DFT results

- gas-phase oxidative addition Ir(MeCp) + NH3 → IrH(MeCp)(NH2): ωB97X-D3(BJ) singlet TS entropy relative to isolated reactants (T = 298 K, p = 1 bar) -163.5 J/(mol K), vibrational zero-point component of Δ‡H on the singlet PES referenced to the separated reactants -0.3 kJ/mol
- gas-phase reaction CH3CH2OH + Si(O)(OSiH3)3 → CH2CH2OH + Si(OH)(OSiH3)3, second reactant: a molecular model of a non-bridging oxygen, which is an Si-O radical; surface modeled: silica: ωB97X-D3(BJ) entropy of activation at 298 K and 1 bar (doublet pathway, from separated reactants) -217.2 J/(mol K), ZPVE term in the enthalpy barrier for the doublet channel with respect to infinitely separated reactants -2.8 kJ/mol
- the gas-phase ligand exchange Pt(CH2CHCH2)2 + Al(CH3)3 → Pt(CH2CHCH2)(CH3) + Al(CH2CHCH2)(CH3)2: ωB97X-D3(BJ) singlet TS entropy relative to isolated reactants (T = 298 K, p = 1 bar) -197.9 J/(mol K), vibrational zero-point component of Δ‡H on the singlet PES referenced to the separated reactants 8.2 kJ/mol
- gas-phase reaction SiH2Cl2 + H2O2 → SiH2ClOOH + HCl: ωB97X-D3(BJ) singlet TS entropy relative to isolated reactants (T = 298 K, p = 1 bar) -162.2 J/(mol K), vibrational zero-point component of Δ‡H on the singlet PES referenced to the separated reactants -3.8 kJ/mol
- gas-phase abstraction pathway from In(CH3)3 + H to In(CH2)(CH3)2 + H2: ωB97X-D3(BJ) entropy of activation at 298 K and 1 bar (doublet pathway, from separated reactants) -88.8 J/(mol K), ZPVE term in the enthalpy barrier for the doublet channel with respect to infinitely separated reactants -5.1 kJ/mol
- gas-phase reaction MoH2Cp2 + Si(NH2)4 → MoH2(NHSi(NH2)3)Cp + CpH, second reactant: a molecular model of an amino group; surface modeled: silicon nitride: ωB97X-D3(BJ) (remark: another of the model's groups binds in the highest saddle, which may lie too low) singlet TS entropy relative to isolated reactants (T = 298 K, p = 1 bar) -177.6 J/(mol K), vibrational zero-point component of Δ‡H on the singlet PES referenced to the separated reactants -6.4 kJ/mol
- gas-phase silylation reaction MoOCl4 + SiH2Cl2 → MoO(SiHCl2)Cl3 + HCl: ωB97X-D3(BJ) (ωB97X-V for some structures) singlet TS entropy relative to isolated reactants (T = 298 K, p = 1 bar) -157.1 J/(mol K), vibrational zero-point component of Δ‡H on the singlet PES referenced to the separated reactants -5.5 kJ/mol
- gas-phase silylation Co(tmeda)Cl2 + SiH4 → Co(tmeda)(SiH3)Cl + HCl, tmeda: tetramethylethylenediamine: ωB97X-D3(BJ) activation entropy at 298 K and 1 bar (from separated reactants, quartet path) -144.6 J/(mol K), zero-point contribution to the activation enthalpy (from separated reactants, quartet path) -3.8 kJ/mol
- SiH3N(CH3)2 + NH2 → SiH2N(CH3)2 + NH3 (abstraction, gas phase): ωB97X-D3(BJ) entropy of activation at 298 K and 1 bar (doublet pathway, from separated reactants) -130.4 J/(mol K), ZPVE term in the enthalpy barrier for the doublet channel with respect to infinitely separated reactants 1.8 kJ/mol
- the gas-phase silylation Al(CH3CH(CH3)O)(CH3)2 + Si2H6 → Al(CH3CH(CH3)O)(SiH3)(CH3) + SiH3CH3: ωB97X-D3(BJ) singlet TS entropy relative to isolated reactants (T = 298 K, p = 1 bar) -207.9 J/(mol K), vibrational zero-point component of Δ‡H on the singlet PES referenced to the separated reactants 12.2 kJ/mol
- exchange reaction MoI4(g) + SiH2Cl2(g) → MoClI3(g) + SiH2ClI(g): ωB97X-D3(BJ) transition-state entropy relative to the separated reactants at 298 K and 1 bar for the triplet pathway -168.8 J/(mol K), zero-point energy contribution to the activation enthalpy relative to the separated reactants on the triplet pathway 2.5 kJ/mol
- the gas-phase abstraction Ru(EtCp)2 + CH3 → Ru(cyclo[C(CH2CH2)CHCHCHCH])(EtCp) + CH4: ωB97X-D3(BJ) entropy of activation at 298 K and 1 bar (doublet pathway, from separated reactants) -132.6 J/(mol K), ZPVE term in the enthalpy barrier for the doublet channel with respect to infinitely separated reactants -3.4 kJ/mol
- gas-phase ligand exchange Ir(acac)(CO)2 + Al(C2H5)3 → Ir(C2H5)(CO)2 + Al(C2H5)2(acac), acac: acetylacetonate: ωB97X-D3(BJ) singlet TS entropy relative to isolated reactants (T = 298 K, p = 1 bar) -215.7 J/(mol K), vibrational zero-point component of Δ‡H on the singlet PES referenced to the separated reactants 5.1 kJ/mol
- the gas-phase ligand exchange WO2Cl2 + Si2H6 → WH(O)2Cl + SiH3SiH2Cl: ωB97X-D3(BJ) singlet TS entropy relative to isolated reactants (T = 298 K, p = 1 bar) -164.1 J/(mol K), vibrational zero-point component of Δ‡H on the singlet PES referenced to the separated reactants 6.3 kJ/mol
- gas-phase reaction SiHCl3 + HI → SiHCl2I + HCl: ωB97X-D3(BJ) singlet TS entropy relative to isolated reactants (T = 298 K, p = 1 bar) -132.8 J/(mol K), vibrational zero-point component of Δ‡H on the singlet PES referenced to the separated reactants 0.2 kJ/mol
- the gas-phase abstraction CuCl + CH3 → Cu + CH3Cl: ωB97X-D3(BJ) entropy of activation at 298 K and 1 bar (doublet pathway, from separated reactants) -127.6 J/(mol K), ZPVE term in the enthalpy barrier for the doublet channel with respect to infinitely separated reactants 10.5 kJ/mol
- gas-phase reaction TiBr4 + H2O2 → Ti(OOH)Br3 + HBr: ωB97X-D3(BJ) singlet TS entropy relative to isolated reactants (T = 298 K, p = 1 bar) -160.7 J/(mol K), vibrational zero-point component of Δ‡H on the singlet PES referenced to the separated reactants -7.9 kJ/mol
- the gas-phase addition RuO4 + H2O → RuO3(OH)2: ωB97X-D3(BJ) singlet TS entropy relative to isolated reactants (T = 298 K, p = 1 bar) -133.9 J/(mol K), vibrational zero-point component of Δ‡H on the singlet PES referenced to the separated reactants 0.6 kJ/mol
- gas-phase silylation reaction InCl3 + SiH4 → In(SiH3)Cl2 + HCl: ωB97X-D3(BJ) singlet TS entropy relative to isolated reactants (T = 298 K, p = 1 bar) -122.4 J/(mol K), vibrational zero-point component of Δ‡H on the singlet PES referenced to the separated reactants -5.5 kJ/mol
- gas-phase silylation reaction MoO2I2 + SiH4 → MoO2(SiH3)I + HI: ωB97X-D3(BJ) singlet TS entropy relative to isolated reactants (T = 298 K, p = 1 bar) -129.0 J/(mol K), vibrational zero-point component of Δ‡H on the singlet PES referenced to the separated reactants -3.6 kJ/mol
- gas-phase reaction Ru(C2H5)Cp(CO)2 + SiH(NH2)3 → RuH(C2H5)(CO)2 + Si(NH2)3(cyclo[CHCHCHCHCH]), second reactant: a molecular model of a hydride on nitride; surface modeled: silicon nitride: ωB97X-D3(BJ) (remark: another of the model's groups binds in the highest saddle, which may lie too low) singlet TS entropy relative to isolated reactants (T = 298 K, p = 1 bar) -208.2 J/(mol K), vibrational zero-point component of Δ‡H on the singlet PES referenced to the separated reactants 5.3 kJ/mol
- gas-phase abstraction pathway from SnCl2 + H to SnCl + HCl: ωB97X-D3(BJ) entropy of activation at 298 K and 1 bar (doublet pathway, from separated reactants) -90.0 J/(mol K), ZPVE term in the enthalpy barrier for the doublet channel with respect to infinitely separated reactants 8.9 kJ/mol
- gas-phase reaction MoOCl4 + Si(OH)(OSiH3)3 → Mo(OSi(OSiH3)3)(OH)Cl4, second reactant: a molecular model of a lone silanol; surface modeled: silica: ωB97X-D3(BJ) (ωB97X-V for some structures) singlet TS entropy relative to isolated reactants (T = 298 K, p = 1 bar) -204.0 J/(mol K), vibrational zero-point component of Δ‡H on the singlet PES referenced to the separated reactants -6.1 kJ/mol
- the gas-phase addition MoO2F2 + H2O → MoO(OH)2F2: ωB97X-D3(BJ) singlet TS entropy relative to isolated reactants (T = 298 K, p = 1 bar) -151.1 J/(mol K), vibrational zero-point component of Δ‡H on the singlet PES referenced to the separated reactants -0.3 kJ/mol
- the gas-phase reaction HfCl4 + Si(OH)(OSiH3)3 → Hf(OH)Cl3 + SiCl(OSiH3)3, second reactant: a molecular model of a lone silanol; surface modeled: silica: ωB97X-D3(BJ) (remark: another of the model's groups binds in the highest saddle, which may lie too low) singlet TS entropy relative to isolated reactants (T = 298 K, p = 1 bar) -234.7 J/(mol K), vibrational zero-point component of Δ‡H on the singlet PES referenced to the separated reactants 6.9 kJ/mol
- the gas-phase reaction Ru(cyclo[CHCHCHCHN])(EtCp) + Si(NH2)4 → Ru(NHSi(NH2)3)(EtCp) + cyclo[CHCHCHCHNH], second reactant: a molecular model of an amino group; surface modeled: silicon nitride: ωB97X-D3(BJ) (remark: another of the model's groups binds in the highest saddle, which may lie too low) singlet TS entropy relative to isolated reactants (T = 298 K, p = 1 bar) -182.8 J/(mol K), vibrational zero-point component of Δ‡H on the singlet PES referenced to the separated reactants -6.2 kJ/mol
- gas-phase silylation reaction Ni(CH2CHCH2)2 + SiH4 → Ni(CH2CHCH2)(SiH3) + CH3CHCH2: ωB97X-D3(BJ) singlet TS entropy relative to isolated reactants (T = 298 K, p = 1 bar) -136.3 J/(mol K), vibrational zero-point component of Δ‡H on the singlet PES referenced to the separated reactants 5.7 kJ/mol
- NbF5 + CH3 → NbF4 + CH3F (abstraction, gas phase): ωB97X-D3(BJ) entropy of activation at 298 K and 1 bar (doublet pathway, from separated reactants) -121.2 J/(mol K), ZPVE term in the enthalpy barrier for the doublet channel with respect to infinitely separated reactants 11.2 kJ/mol
- SiH2Cl2 + CF3 → SiHCl2 + CHF3 (abstraction, gas phase): ωB97X-D3(BJ) entropy of activation at 298 K and 1 bar (doublet pathway, from separated reactants) -129.7 J/(mol K), ZPVE term in the enthalpy barrier for the doublet channel with respect to infinitely separated reactants -7.5 kJ/mol
- exchange reaction MoI4(g) + Si2H6(g) → MoHI3(g) + SiH3SiH2I(g): ωB97X-D3(BJ) (ωB97X-V for some structures) transition-state entropy relative to the separated reactants at 298 K and 1 bar for the triplet pathway -158.8 J/(mol K), zero-point energy contribution to the activation enthalpy relative to the separated reactants on the triplet pathway 5.2 kJ/mol
- gas-phase reaction NH3 + cyclo[OSiH2OSiH2OSiH2] → NH2SiH2OSiH2OSiH2OH, second reactant: a molecular model of a siloxane ring of three Si; surface modeled: silica: ωB97X-D3(BJ) singlet TS entropy relative to isolated reactants (T = 298 K, p = 1 bar) -140.7 J/(mol K), vibrational zero-point component of Δ‡H on the singlet PES referenced to the separated reactants 4.0 kJ/mol
- gas-phase reaction CoCp(CO)2 + C6H5OH → Co(OC6H5)(CO)2 + CpH, second reactant: a molecular model of a phenolic hydroxyl; surface modeled: an oxidised carbon mask, or a resist: ωB97X-D3(BJ) singlet TS entropy relative to isolated reactants (T = 298 K, p = 1 bar) -179.8 J/(mol K), vibrational zero-point component of Δ‡H on the singlet PES referenced to the separated reactants -12.5 kJ/mol